First-principles data

Compound, System, Method, Remark, Result
amorphous Nb2O5, "reaction Nb-O + HF → Nb-F + H-O of one molecule with one Nb-O bond, at one 2 Å bond picked as typical, with the attacked Nb bonded to 6 O, and the leaving O to 2 Nb at an angle of 163° to the bond", transition-state theory on r2SCAN+rVV10, "not checked against measurements; a learned potential made the glass; other bonds change too; may be several orders of magnitude too high; the search is unsure in glasses with a metal; includes the molecule's move from another atom, where it may react more easily; the attacked bond doesn't fully break; no tunnelling or back reaction", "lg k at 25 °C (rate constant k in s⁻¹, reactant molecule already beside the bond) -4.5"
inward O diffusion at the δ-Ni2Si(100) surface with Ni termination, "axes b < a < c, 1.9 O atoms/nm², from its most stable site on the surface to that up to 2.15 Å deep", BEEF-vdW + harmonic transition-state theory on rescaled rev-vdW-DF2 geometries and vibrations, not checked against measurements, "log₁₀ k (T = 200 °C, k in s⁻¹) -15.4; log₁₀ k (T = 300 °C, k in s⁻¹) -10.4; log₁₀ k (T = 400 °C, k in s⁻¹) -7.0"
outward diffusion of Cl at the Si/Ti-terminated Ti5Si3(0001) surface, "2.1 Cl atoms/nm², from its most stable site up to 2.15 Å deep to that on the surface", RPBE + harmonic transition-state theory on rescaled rev-vdW-DF2 geometries and vibrations, "not checked against measurements; run without spin, though it may be magnetic", "log₁₀ k (T = 200 °C, k in s⁻¹) -3.1; log₁₀ k (T = 300 °C, k in s⁻¹) -0.3; log₁₀ k (T = 400 °C, k in s⁻¹) 1.6"
inward diffusion of O at the N-terminated ε-TaN(10-11) surface, "the most weakly bound atom of an adsorbed layer of 4.8 O atoms/nm² (4 per cell), with the others left on the surface, from its most stable site on the surface to that up to 2.15 Å deep", rev-vdW-DF2 + harmonic transition-state theory, not checked against measurements; the saddle leads to a state with a displaced host atom; the saddle leads to a state with another adatom moved, "log₁₀ k (T = 200 °C, k in s⁻¹) -21.7; log₁₀ k (T = 300 °C, k in s⁻¹) -15.7; log₁₀ k (T = 400 °C, k in s⁻¹) -11.4"
outward fluorine transport at the (110)-oriented tungsten surface, "the most weakly bound atom of an adsorbed layer of 10.5 F atoms/nm² (6 per cell), with the others left on the surface, from its most stable site up to 2.15 Å deep to that on the surface", RPBE + harmonic transition-state theory on rescaled rev-vdW-DF2 geometries and vibrations, not checked against measurements; the saddle leads to a state with another adatom moved, "log₁₀ k (T = 200 °C, k in s⁻¹) 11.9; log₁₀ k (T = 300 °C, k in s⁻¹) 12.1; log₁₀ k (T = 400 °C, k in s⁻¹) 12.2"
near-surface P diffusion into the Si-terminated CoSi2(111) slab, "2.0 P atoms/nm², from its most stable site on the surface to that up to 2.58 Å deep", BEEF-vdW + harmonic transition-state theory on rescaled rev-vdW-DF2 geometries and vibrations, not checked against measurements; the thin clean slab is slightly more stable with its upper planes slid; the saddle leads to a state with a displaced host atom, "log₁₀ k (T = 200 °C, k in s⁻¹) -21.1; log₁₀ k (T = 300 °C, k in s⁻¹) -15.3; log₁₀ k (T = 400 °C, k in s⁻¹) -11.2"
outward O transport at the C49-TiSi2(021) surface terminated by Si, "axes a < c < b, 1.2 O atoms/nm², from its most stable site up to 2.37 Å deep to that on the surface", r2SCAN+rVV10 + harmonic transition-state theory on rescaled rev-vdW-DF2 geometries and vibrations, "not checked against measurements; the real surface would probably be partly covered by its own adatoms; metastable, as a structure with a displaced host atom lies lower; the saddle leads to a state with a displaced host atom", "log₁₀ k (T = 200 °C, k in s⁻¹) 8.8; log₁₀ k (T = 300 °C, k in s⁻¹) 9.5; log₁₀ k (T = 400 °C, k in s⁻¹) 10.0"
near-surface H diffusion into the Si-terminated TaSi2(10-12) slab, "the most weakly bound atom of an adsorbed layer of 9.8 H atoms/nm² (10 per cell), with the others left on the surface, from its most stable site on the surface to that up to 2.15 Å deep, no tunneling", RPBE + harmonic transition-state theory on rescaled rev-vdW-DF2 geometries and vibrations, "not checked against measurements; metastable, as a structure with another adatom moved lies lower", "log₁₀ k (T = 200 °C, k in s⁻¹) 0.7; log₁₀ k (T = 300 °C, k in s⁻¹) 2.9; log₁₀ k (T = 400 °C, k in s⁻¹) 4.4"
H12Si108 model of a-Si:H with 10% H, "reaction Si-H + CH3OH → Si-OCH3 + H2 of one molecule with one Si-H bond, at one 1.5 Å bond picked for a low transition state, with the attacked Si bonded to H at 1.50, Si at 2.32, Si at 2.36 and Si at 2.37 Å, and the leaving H to 1 Si", transition-state theory on r2SCAN+rVV10, "not checked against measurements; a learned potential made the glass; other bonds change too; may be several orders of magnitude too high; includes the molecule's move from another atom, where it may react more easily; no tunnelling or back reaction", "lg k at 25 °C (rate constant k in s⁻¹, reactant molecule already beside the bond) -10.8"
outward hydrogen transport at the (100)-oriented copper surface, "the most weakly bound atom of an adsorbed layer of 15.4 H atoms/nm² (9 per cell), with the others left on the surface, from its most stable site 2.15 to 4.3 Å deep to that up to 2.15 Å deep, no tunneling", BEEF-vdW + harmonic transition-state theory on rescaled rev-vdW-DF2 geometries and vibrations, "not checked against measurements; metastable, as a structure with another adatom moved lies lower; the saddle leads to a state with another adatom moved", "log₁₀ k (T = 200 °C, k in s⁻¹) 11.0; log₁₀ k (T = 300 °C, k in s⁻¹) 11.3; log₁₀ k (T = 400 °C, k in s⁻¹) 11.6"
O out-diffusion at the Si/Ti-terminated TiSi(210) surface, "axes b < c < a, 1.0 O atoms/nm², from its most stable site up to 2.15 Å deep to that on the surface", r2SCAN+rVV10 + harmonic transition-state theory on rescaled rev-vdW-DF2 geometries and vibrations, not checked against measurements; a host atom moved far off its site, "log₁₀ k (T = 200 °C, k in s⁻¹) 6.2; log₁₀ k (T = 300 °C, k in s⁻¹) 7.3; log₁₀ k (T = 400 °C, k in s⁻¹) 8.1"
near-surface O diffusion into the Si-terminated PtSi(011) slab, "axes b < a < c, 1.3 O atoms/nm², from its most stable site on the surface to that up to 2.37 Å deep", r2SCAN+rVV10 + harmonic transition-state theory on rescaled rev-vdW-DF2 geometries and vibrations, "not checked against measurements; metastable, as a structure with a displaced host atom lies lower; the saddle leads to a state with a displaced host atom", "log₁₀ k (T = 200 °C, k in s⁻¹) -17.1; log₁₀ k (T = 300 °C, k in s⁻¹) -12.0; log₁₀ k (T = 400 °C, k in s⁻¹) -8.4"
Zr2Al2O7 in non-crystalline form, "reaction Zr-O + HBr → Zr-Br + H-O of one molecule with one Zr-O bond, at one 2.19 Å bond picked as typical, with the attacked Zr bonded to 7 O, and the leaving O to 1 Al and 3 Zr at angles of 101°, 105° and 114° to the bond", transition-state theory on r2SCAN+rVV10, not checked against measurements; a learned potential made the glass; other bonds change too; the search is unsure in glasses with a metal; the highest of 2 saddles; the attacked bond doesn't fully break; no tunnelling or back reaction, "lg k at 400 °C (rate constant k in s⁻¹, reactant molecule already beside the bond) 11.5; log10 of the reaction rate per bond in s⁻¹ at 400 °C, in equilibrium with the gas at 1 bar -28.1; lg k at 900 °C (rate constant k in s⁻¹, reactant molecule already beside the bond) 12.2; log10 of the reaction rate per bond in s⁻¹ at 900 °C, in equilibrium with the gas at 1 bar -14.1"
P diffusion into the Si-terminated hexagonal MoSi2(10-11) surface, "1.4 P atoms/nm², from its most stable site on the surface to that up to 2.15 Å deep", r2SCAN+rVV10 + harmonic transition-state theory on rescaled rev-vdW-DF2 geometries and vibrations, not checked against measurements; the saddle leads to a state with a displaced host atom, "log₁₀ k (T = 200 °C, k in s⁻¹) -39.1; log₁₀ k (T = 300 °C, k in s⁻¹) -30.1; log₁₀ k (T = 400 °C, k in s⁻¹) -23.8"
out-diffusion of S toward the ferromagnetic Ni(100) surface, "1.8 S atoms/nm², from its most stable site 2.15 to 4.3 Å deep to that on the surface", rev-vdW-DF2 + harmonic transition-state theory, "not checked against measurements; a host atom moved far off its site; rough, as the saddle is mainly a motion of other atoms; the saddle leads to a state with a displaced host atom; almost no barrier, so only a formal rate", "log₁₀ k (T = 200 °C, k in s⁻¹) 12.8; log₁₀ k (T = 300 °C, k in s⁻¹) 12.8; log₁₀ k (T = 400 °C, k in s⁻¹) 12.9"
inward diffusion of S at the stepped Rh(211) surface, "1.4 S atoms/nm², from its most stable site on the surface to that up to 2.15 Å deep", BEEF-vdW + harmonic transition-state theory on rescaled rev-vdW-DF2 geometries and vibrations, "not checked against measurements; rough, as the saddle is mainly a motion of other atoms; the saddle leads to a state with a displaced host atom", "log₁₀ k (T = 200 °C, k in s⁻¹) -15.5; log₁₀ k (T = 300 °C, k in s⁻¹) -10.6; log₁₀ k (T = 400 °C, k in s⁻¹) -7.2"
outward diffusion of O at the Si-terminated MnP-type RhSi(011) surface, "axes b < a < c, the most weakly bound atom of an adsorbed layer of 5.1 O atoms/nm² (4 per cell), with the others left on the surface, from its most stable site up to 2.15 Å deep to that on the surface", r2SCAN+rVV10 + harmonic transition-state theory on rescaled rev-vdW-DF2 geometries and vibrations, not checked against measurements; the saddle leads to a state with a displaced host atom, "log₁₀ k (T = 200 °C, k in s⁻¹) 4.8; log₁₀ k (T = 300 °C, k in s⁻¹) 6.2; log₁₀ k (T = 400 °C, k in s⁻¹) 7.2"
outward hydrogen transport at the (10-10)-oriented ruthenium surface, "the most weakly bound atom of an adsorbed layer of 10.1 H atoms/nm² (7 per cell), with the others left on the surface, from its most stable site 2.15 to 4.3 Å deep to that up to 2.15 Å deep, no tunneling", rev-vdW-DF2 + harmonic transition-state theory, not checked against measurements; the saddle leads to a state with another adatom moved, "log₁₀ k (T = 200 °C, k in s⁻¹) 4.5; log₁₀ k (T = 300 °C, k in s⁻¹) 6.0; log₁₀ k (T = 400 °C, k in s⁻¹) 7.1"
near-surface Si diffusion into the Al-terminated Al3Ti(110) slab, "1.4 Si atoms/nm², from its most stable site on the surface to that up to 2.15 Å deep", rev-vdW-DF2 + harmonic transition-state theory, "not checked against measurements; metastable, as a structure with a displaced host atom lies lower; a lower minimum on the outer side makes the barrier from there higher; the saddle leads to a state with a displaced host atom", "log₁₀ k (T = 200 °C, k in s⁻¹) -4.6; log₁₀ k (T = 300 °C, k in s⁻¹) -1.6; log₁₀ k (T = 400 °C, k in s⁻¹) 0.4"
inward diffusion of O at the Al-terminated γ-TiAl(110) surface, "indices of the four-atom cell, the most weakly bound atom of an adsorbed layer of 10.2 O atoms/nm² (7 per cell), with the others left on the surface, from its most stable site up to 2.15 Å deep to that 2.15 to 5 Å deep", BEEF-vdW + harmonic transition-state theory on rescaled rev-vdW-DF2 geometries and vibrations, "not checked against measurements; metastable, as a structure with another adatom moved lies lower", "log₁₀ k (T = 200 °C, k in s⁻¹) -2.2; log₁₀ k (T = 300 °C, k in s⁻¹) 0.5; log₁₀ k (T = 400 °C, k in s⁻¹) 2.3"
Al3O3N in non-crystalline form, "reaction Al-N + H2 → Al-H + H-N of one molecule with one Al-N bond, at one 1.85 Å bond picked as typical, with the attacked Al bonded to 2 O and 2 N, and the leaving N to 4 Al at angles of 85°, 107° and 125° to the bond", transition-state theory on r2SCAN+rVV10, "not checked against measurements; a learned potential made the glass; other bonds change too; the search is unsure in glasses with a metal; includes the molecule's move from another atom, where it may react more easily; the attacked bond doesn't fully break; no tunnelling or back reaction", "lg k at 400 °C (rate constant k in s⁻¹, reactant molecule already beside the bond) 5.3; lg k at 900 °C (rate constant k in s⁻¹, reactant molecule already beside the bond) 8.6"
near-surface B diffusion into the Si-terminated NiSi2(111) slab, "2.0 B atoms/nm², from its most stable site up to 2.58 Å deep to that 2.58 to 5.16 Å deep", BEEF-vdW + harmonic transition-state theory on rescaled rev-vdW-DF2 geometries and vibrations, "not checked against measurements; a host atom moved far off its site; metastable, as a structure with a displaced host atom lies lower; a lower minimum on the outer side makes the barrier from there higher; the saddle leads to a state with a displaced host atom", "log₁₀ k (T = 200 °C, k in s⁻¹) 4.2; log₁₀ k (T = 300 °C, k in s⁻¹) 5.7; log₁₀ k (T = 400 °C, k in s⁻¹) 6.8"
outward diffusion of F at the Pd(111) surface, "1.7 F atoms/nm², from its most stable site 2.15 to 4.3 Å deep to that on the surface", RPBE + harmonic transition-state theory on rescaled rev-vdW-DF2 geometries and vibrations, not checked against measurements; a host atom moved far off its site; the saddle leads to a state with a displaced host atom, "log₁₀ k (T = 200 °C, k in s⁻¹) 8.7; log₁₀ k (T = 300 °C, k in s⁻¹) 9.3; log₁₀ k (T = 400 °C, k in s⁻¹) 9.8"
in-diffusion of F at Ru/Si-terminated CsCl-structured RuSi(110), "the most weakly bound atom of an adsorbed layer of 9.6 F atoms/nm² (7 per cell), with the others left on the surface, from its most stable site on the surface to that up to 2.15 Å deep", r2SCAN+rVV10 + harmonic transition-state theory on rescaled rev-vdW-DF2 geometries and vibrations, "not checked against measurements; metastable, as a structure with another adatom moved lies lower; the saddle leads to a state with a displaced host atom", "log₁₀ k (T = 200 °C, k in s⁻¹) -32.5; log₁₀ k (T = 300 °C, k in s⁻¹) -24.6; log₁₀ k (T = 400 °C, k in s⁻¹) -19.1"